DFT results

[r²SCAN+D3(BJ)] NbSe2 in R-3m: mean density of states in a window of roughly ±0.4 eV centred on EF = 0.524 states/eV per atom
[TASK] YNiCuZn in R3m: mean density of states in a window of roughly ±0.4 eV centred on EF = 0.502 states/eV per atom
[MS-PBEl] Mn2C in I4/mcm (remark: doubtful: the average over energy may be far from the value at the Fermi level itself, and can even change the other way): mean density of states in a window of roughly ±0.4 eV centred on EF = 0.876 states/eV per atom
[HSE] Pt2CoNi2Al3 in R3m: mean density of states in a window of roughly ±0.4 eV centred on EF = 0.261 states/eV per atom, spin polarization near the Fermi level = -6.58 %, largest single-site spin moment (m_max) = 2.334 μ_B
[r²SCAN] MnFeCo6Ga4 in Cmmm, 2 + 2 superlattice: mean density of states in a window of roughly ±0.4 eV centred on EF = 0.587 states/eV per atom, spin polarization near the Fermi level = -10.78 %, largest single-site spin moment (m_max) = 3.313 μ_B
[HISS] Sc4Hf2TlIn in P4/mmm, 2 + 2 superlattice: mean density of states in a window of roughly ±0.4 eV centred on EF = 0.751 states/eV per atom
[r²SCAN] Cr4Fe2AlGa in Pmmm, 1 + 1 superlattice: mean density of states in a window of roughly ±0.4 eV centred on EF = 0.723 states/eV per atom
[optB88-vdW] LaYN2 in P4/mmm, 1 + 1 superlattice: mean density of states in a window of roughly ±0.4 eV centred on EF = 0.179 states/eV per atom
[DFT-LDA] Sc2Zr3Ti3P4 in Pmm2, 1 + 1 superlattice: mean density of states in a window of roughly ±0.4 eV centred on EF = 0.716 states/eV per atom
[GGA-PBEsol] tetragonal calcium disilicide: mean density of states in a window of roughly ±0.4 eV centred on EF = 0.278 states/eV per atom
[SCAN+rVV10] A15 Ta3Ge in Pm-3n: mean density of states in a window of roughly ±0.4 eV centred on EF = 0.915 states/eV per atom
[r²SCAN-L] LiMgYAg in Pmm2, 4 + 4 superlattice: mean density of states in a window of roughly ±0.4 eV centred on EF = 0.766 states/eV per atom
[GGA-PBEsol] TiTcNiAl in F-43m (remark: doubtful: the average over energy may be far from the value at the Fermi level itself, and can even change the other way): mean density of states in a window of roughly ±0.4 eV centred on EF = 0.415 states/eV per atom
[optB88-vdW] TiTa in Pmmn: mean density of states in a window of roughly ±0.4 eV centred on EF = 1.438 states/eV per atom
[r²SCAN] Ba2Ga6SiGe in Aem2, 2 + 2 superlattice (remark: doubtful): mean density of states in a window of roughly ±0.4 eV centred on EF = 0.254 states/eV per atom
[AM05] Ir4GaSn2Pb in P-6m2, 1 + 1 superlattice: mean density of states in a window of roughly ±0.4 eV centred on EF = 0.494 states/eV per atom
[optB88-vdW] NiTi martensite: mean density of states in a window of roughly ±0.4 eV centred on EF = 0.883 states/eV per atom
[HSE] HgCu2SbSe2S2 in Fmm2, 1 + 1 superlattice (remark: doubtful: the average over energy may be far from the value at the Fermi level itself, and can even change the other way): mean density of states in a window of roughly ±0.4 eV centred on EF = 0.263 states/eV per atom
[HSE] Sr2AlInBi4 in Pmma, 2 + 2 superlattice (remark: doubtful: the k-mesh, or the interpolation on it, may be too coarse): mean density of states in a window of roughly ±0.4 eV centred on EF = 0.387 states/eV per atom
[DFT-LDA] CuAl5 in P4/mmm: mean density of states in a window of roughly ±0.4 eV centred on EF = 0.364 states/eV per atom
[HSE] Nb2Ta2AlGa in P-6m2, 1 + 1 superlattice: mean density of states in a window of roughly ±0.4 eV centred on EF = 0.522 states/eV per atom
[GGA-PBEsol] LaPtAuZn2 in P4/nmm: mean density of states in a window of roughly ±0.4 eV centred on EF = 0.546 states/eV per atom
[r²SCAN] BaCoRhAsP in C222, 1 + 1 superlattice: mean density of states in a window of roughly ±0.4 eV centred on EF = 0.744 states/eV per atom
[SCAN] NbSiAs in P4/nmm: mean density of states in a window of roughly ±0.4 eV centred on EF = 0.214 states/eV per atom